DFT results

Sr2SeSO2 in No. 9 by SevenNet-0 (machine-learned potential) (remark: doubtful: the cells may differ in a second way, such as a distortion that only some of them made, so their differences needn't come from the stated change) -> ΔE relative to the R3m configuration -4.906 meV/atom
Ga2AsSb in Ima2 by LDA (remark: doubtful: it includes the strain energy of another functional's geometry) -> ΔE relative to the R3m configuration -2.134 meV/atom
Al$_{2}$NP in #46 by PBEsol -> ΔE relative to the R3m configuration -30.28 meV/atom
gallium aluminum arsenide (GaAlAs$_{2}$) in #46 by PBE -> ΔE relative to the R3m configuration 0.323 meV/atom
Cs4SnTeS3 in Imm2, Cm order with 33% unlike pairs by HSEsol (remark: doubtful: it includes the strain energy of another functional's geometry) -> ΔE relative to the R3m configuration -3.969 meV/atom
yttrium scandium nitride (Y$_{3}$Sc$_{4}$N$_{7}$) in #166, R-3m order with 14% unlike pairs by PET-MAD-S 1.6 (machine-learned potential) -> ΔE relative to the R3m configuration 0.932 meV/atom
Sc4In3N7 in R-3m, R-3m order with 29% unlike pairs by PBE -> ΔE relative to the R3m configuration 0.553 meV/atom
Zn$_{2}$SSe in #115 by PBEsol -> ΔE relative to the R3m configuration -2.639 meV/atom
In$_{2}$PAs in #115 by PBEsol -> ΔE relative to the R3m configuration -1.273 meV/atom
bismuth antimonide (Bi$_{3}$Sb$_{5}$) in #8, Cm order with 42% unlike pairs by PBE0 (remark: doubtful: it includes the strain energy of another functional's geometry) -> ΔE relative to the R3m configuration 4.354 meV/atom
indium aluminum phosphide (InAlP$_{2}$) in #115 by SevenNet-l3i5 (machine-learned potential) -> ΔE relative to the R3m configuration -22.20 meV/atom
Cd$_{2}$SeTe in #46 by bond-order (force field) -> ΔE relative to the R3m configuration -4.461 meV/atom